DFT results

(001)-(2×1) surface of Ge, clean away from the reaction site, reaction Si2H5* → SiH(SiH3)* + H* (decomposition of an adsorbed fragment; the group's H moves to a surface Ge atom that is bonded to its site, and its Si atom bonds to a surface Ge atom that is bonded to its site) at neighbouring atoms of two dimers in one row (Ge-Si2H5 and Ge-H), cell cross-section 2.56 nm² parallel to the surface by rev-vdW-DF2//r2SCAN+rVV10 (remark: r2SCAN+rVV10 missed its lab check on barriers; a state with two lone dangling bonds may have a lower, spin-polarized form) -> reaction barrier referenced to the starting point of the path 0.65 eV, activation energy of the reverse reaction 0.47 eV
(101) surface of α-cristobalite SiO2 with 4.9 chlorine atoms per square nanometer, etch step (*O)SiCl3 + HF(g) → *OH + SiCl3F(g) (HF breaking the last Si-O back bond; once the site has reacted with 2 HCl), computational cell spanning 1.63 nm² in the surface plane by rev-vdW-DF2//r2SCAN+rVV10 (remark: r2SCAN+rVV10 missed its lab check on barriers) -> activation energy Ea with respect to the adsorbed reactant state 0.84 eV, TS energy relative to isolated reactants 0.58 eV, reverse activation barrier with respect to the adsorbed final state 0.96 eV, overall activation energy (maximum energy rise from any state to any later state, desorption included) 0.84 eV
Si(110), with one H on each top Si atom, etch step (*Si)(*SiH)2Si• + SF6(g) → (*Si)(*SiH)2SiF + SF5(g) (the dangling bond taking F from SF6), 1.25 nm² cell by HSE06-D3(BJ)//r2SCAN+rVV10 (remark: this method missed its lab check on barriers; semilocal DFT tends to lower or remove radicals' barriers) -> activation energy Ea with respect to the adsorbed reactant state 0.53 eV, TS energy relative to isolated reactants 0.35 eV, reverse activation barrier with respect to the adsorbed final state 1.96 eV, overall activation energy (maximum energy rise from any state to any later state, desorption included) 0.53 eV
β-Si3N4(0001) with a mixed termination of 6.0 NH and 6.0 Cl per nm², etch step (*N)2(*NH)SiCl + HCl(g) + H2O(g) → (*N)2SiCl2···*NH2 + H2O(g) (HCl adding across the Si-N back bond (to *NH), with H2O as the proton's relay), computational cell spanning 1.50 nm² in the surface plane by r2SCAN+rVV10 (remark: this method missed its lab check on barriers; a higher saddle may lie on the way; a lower path may exist) -> activation energy Ea with respect to the adsorbed reactant state 2.02 eV, TS energy relative to isolated reactants 1.41 eV, energy barrier for the reverse reaction, starting from an intermediate 0.48 eV, overall activation energy (maximum energy rise from any state to any later state, desorption included) 2.37 eV